First-principles data

formula  symmetry  system  theory  remark  surface energy γ [J m-2]
ordered PbS0.5Se0.5  I41/amd  (101) surface, 10.7 Å film  DFT-HSE06  -  0.20
IrMn3  Pm-3m  (111) surface, 4.1 Å film  DFT-r2SCAN  doubtful  1.49